At the BLYP level, Cu₃Ni (space group Pmmm) shows a density of states within about 0.2 eV of the Fermi level of 0.487 states/eV per atom and a mean Fermi velocity of 5.033 10⁵ m/s.

According to MS2, TaW₇ (space group P4/mmm) (remark: doubtful) has a density of states within about 0.2 eV of the Fermi level of 0.362 states/eV per atom.

According to AM05, Ag₄BiSn (space group P4/mmm) has a density of states within about 0.2 eV of the Fermi level of 0.364 states/eV per atom.

According to OFR2, Y3SiC (space group Pm-3m) has a density of states within about 0.2 eV of the Fermi level of 0.425 states/eV per atom.

According to HSEsol, V4C2PS (space group P-6m2) has a density of states within about 0.2 eV of the Fermi level of 0.402 states/eV per atom.

At the rev-vdW-DF2 level, PtS₂Se₂Ti (space group P3̄m1) (pressurized to 6 GPa) shows a density of states within about 0.2 eV of the Fermi level of 0.240 states/eV per atom.

According to TM, iron diantimonide (space group I4/mcm) has a density of states within about 0.2 eV of the Fermi level of 0.599 states/eV per atom, a spin polarisation near the Fermi level of -18.98 % and a largest spin moment on one atom of 2.285 μB.

According to DFT (r2SCAN), CdPtRh₂ (space group Cmmm) has a density of states within about 0.2 eV of the Fermi level of 0.963 states/eV per atom and a mean Fermi velocity of 4.296 10⁵ m/s.

According to BEEF-vdW, Ba₂CoO₃ (space group Immm) has a density of states within about 0.2 eV of the Fermi level of 0.405 states/eV per atom and a spin polarisation near the Fermi level of -74.62 %.

At the optB88-vdW level, HfSe₂Te₂V (space group P6̄m2) (cell parameters taken from HfMoSe₂Te₂) shows a density of states within about 0.2 eV of the Fermi level of 0.625 states/eV per atom, a spin polarisation near the Fermi level of 1.99 % and a largest spin moment on one atom of 1.155 μB.

According to v2-sregTM, Cu₂ILa₂ (space group P6̄m2) has a density of states within about 0.2 eV of the Fermi level of 0.747 states/eV per atom.

According to DFT-LDA, C₄Ge₃Si (space group Pm) has a density of states within about 0.2 eV of the Fermi level of 0.199 states/eV per atom.

At the DFT (r2SCAN) level, As₂BaHfRu (space group I4̄m2) shows a density of states within about 0.2 eV of the Fermi level of 0.502 states/eV per atom, a Drude plasma energy (mean over directions) of 3.427 eV, a Drude plasma energy (in the basal plane) of 4.035 eV, a Drude plasma energy (along c) of 1.637 eV, a resistivity times mean free path, ρλ (mean over directions) of 20.46 10⁻¹⁶ Ω m² and a resistivity times mean free path, ρλ (in the basal plane) of 14.84 10⁻¹⁶ Ω m².

According to DFT (PBEsol), InGaPSb (space group R3m) (on the lattice of InGaAsSb) has a density of states within about 0.2 eV of the Fermi level of 0.147 states/eV per atom.

According to LDA+SOC, B₂LaRu₂ (space group I4/mmm) has a density of states within about 0.2 eV of the Fermi level of 0.523 states/eV per atom.

According to LAK, TiV₄W (space group F4̄3m) has a density of states within about 0.2 eV of the Fermi level of 1.673 states/eV per atom.

At the HSE03+SOC level, CoSiTa₄ (space group I422) (uniaxially strained by -1.6% along [110]) shows a density of states within about 0.2 eV of the Fermi level of 0.714 states/eV per atom, an energy relative to the unstrained cell of 4.198 meV/atom and a uniaxial stress, positive in tension of -5.330 GPa.

According to WC, W2NbRu2Cu (space group P4mm) (on the lattice of Ta2NbRu2Cu) has a density of states within about 0.2 eV of the Fermi level of 1.121 states/eV per atom.

At the r2SCAN+SOC level, AgCaCdIn (space group F4̄3m) shows a density of states within about 0.2 eV of the Fermi level of 0.300 states/eV per atom and a mean Fermi velocity of 9.229 10⁵ m/s.

According to WC, Ir2CuZn4 (space group Cmmm) has a density of states within about 0.2 eV of the Fermi level of 0.251 states/eV per atom.

At the BEEF-vdW level, BaPt2As (space group I-42d) (at 1 GPa) (remark: doubtful) shows a density of states within about 0.2 eV of the Fermi level of 0.306 states/eV per atom.

At the DFT (r2SCAN) level, Au₂LaP₂Sr (space group P3̄m1) shows a density of states within about 0.2 eV of the Fermi level of 0.343 states/eV per atom.

According to r2SCAN+D3(BJ), FrH₂Pt (space group Cmcm) (remark: doubtful: the k-mesh, or the interpolation on it, may be too coarse) has a density of states within about 0.2 eV of the Fermi level of 0.129 states/eV per atom.

According to DFT-LDA, Au₂MgSnSr (space group I4̄m2) (cell parameters taken from SrAu₂ZnSn) has a density of states within about 0.2 eV of the Fermi level of 0.538 states/eV per atom.

At the DFT (PBEsol) level, trigonal barium disilicide (under biaxial strain of +1.5% in the (0001) plane, other dimensions fixed) shows a density of states within about 0.2 eV of the Fermi level of 0.391 states/eV per atom, a mean Fermi velocity of 5.803 10⁵ m/s, a Drude plasma energy (mean over directions) of 4.057 eV, a Drude plasma energy (in the basal plane) of 4.382 eV, a Drude plasma energy (along c) of 3.312 eV and a resistivity times mean free path, ρλ (mean over directions) of 20.46 10⁻¹⁶ Ω m².

At the DFT (PBEsol) level, CuPd₂Zr (space group I4/mmm) shows a density of states within about 0.2 eV of the Fermi level of 0.384 states/eV per atom, a mean Fermi velocity of 5.223 10⁵ m/s, a shear modulus (Hill average) of 68.29 GPa, a Young's modulus (Hill average) of 181.8 GPa, an elastic constant C11 of 229.3 GPa and an elastic constant C12 of 161.2 GPa.

At the SCAN+rVV10 level, Hf₂S₄Te₂Zr (space group P3m1) shows a density of states within about 0.2 eV of the Fermi level of 0.229 states/eV per atom.

At the revTPSS level, alpha-Cr₂Ti (under biaxial strain of -1.5% in the (001) plane) shows a density of states within about 0.2 eV of the Fermi level of 0.533 states/eV per atom, an energy relative to the unstrained cell of 6.247 meV/atom and a mean in-plane stress, positive in tension of -4.792 GPa.

According to DFT (PBEsol), CuMo₂ (space group I4/mmm) (cell parameters taken from Mo₂Al) has a density of states within about 0.2 eV of the Fermi level of 1.038 states/eV per atom, a mean Fermi velocity of 3.041 10⁵ m/s, a Drude plasma energy (mean over directions) of 5.143 eV, a Drude plasma energy (in the basal plane) of 5.259 eV, a Drude plasma energy (along c) of 4.903 eV and a resistivity times mean free path, ρλ (mean over directions) of 7.682 10⁻¹⁶ Ω m².

According to hybrid DFT (HSE06), D03 AlCu₃ (uniaxially strained by -1.5% along [111]) has a density of states within about 0.2 eV of the Fermi level of 0.219 states/eV per atom, a mean Fermi velocity of 14.38 10⁵ m/s, an energy relative to the unstrained cell of 1.509 meV/atom and a uniaxial stress, positive in tension of -3.204 GPa.

According to PBEsol+SOC, YIr3B2 (space group P6/mmm) has a density of states within about 0.2 eV of the Fermi level of 0.352 states/eV per atom.

According to DFT (PBEsol), ScZn2Ga (space group P4/mmm) has a density of states within about 0.2 eV of the Fermi level of 0.568 states/eV per atom, a mean Fermi velocity of 5.779 10⁵ m/s, a shear modulus (Hill average) of 50.68 GPa, a Young's modulus (Hill average) of 127.8 GPa, an elastic constant C11 of 132.9 GPa and an elastic constant C12 of 79.28 GPa.